compound & space group & method & remark & result \\
\hline
TiP-type HfP & P63/mmc & r2SCAN & - & intensity reflection coefficient at 450 nm 43 %; intensity reflection coefficient at 550 nm 52 %; intensity reflection coefficient at 633 nm 54 %; intensity reflection coefficient at 650 nm 55 % \\
tetragonal LaCoRuGa$_{2}$ & I$\bar{4}$m2 & r2SCAN & - & Im ε$_{inter}$ at ħω = 3 eV 11; Im ε$_{inter}$ at ħω = 5 eV 7.8 \\
monoclinic C$_{20}$H$_{14}$BN & P2$_{1}$ & r2SCAN+rVV10 & - & electric field gradient V$_{zz}$ at B 3.03 ×10²¹ V/m²; quadrupole asymmetry parameter for boron 0.59; B quadrupolar coupling magnitude 2.98 MHz; highest nuclear quadrupole resonance frequency of boron 1.57 MHz; electric field gradient V$_{zz}$ at N 4.36 ×10²¹ V/m²; quadrupole asymmetry parameter for nitrogen 0.34 \\
monoclinic Ti$_{5}$NbC$_{6}$ & C2/m & r2SCAN & - & L* 73; CIELAB a* (+ red, − green) 2; CIELAB b* (+ yellow, − blue) -2; CIE 1976 a,b chroma 3 \\
trigonal NiPdV$_{2}$O$_{8}$ & P$\bar{3}$m1 & HSE06 & - & calculated minimum direct band gap 2.73 eV \\
orthorhombic CaCu & Pnma & r2SCAN & - & volume-normalised absorption cross-section of a small spherical particle in water over 400–700 nm 38 μm²/μm³; volume-normalised absorption cross-section of a small spherical particle in water over 700–1350 nm 5.3 μm²/μm³ \\
Ca2MgAg3Ga4 & P-4m2 & r2SCAN & - & product of resistivity and electron mean free path along the least favourable axis 15.6 ×10⁻¹⁶ Ω m² \\
cubic HoB$_{6}$ & Pm$\bar{3}$m & r2SCAN & metallic, and in good metals electrons carry most of the heat & B/G 2.24; longitudinal wave velocity 7.19 km/s; transverse elastic wave velocity v$_{t}$ 3.80 km/s; average elastic wave velocity v$_{m}$ 4.25 km/s; T$_{D}$ 594 K; κ$_{min}$ 1.8 W/(m K) \\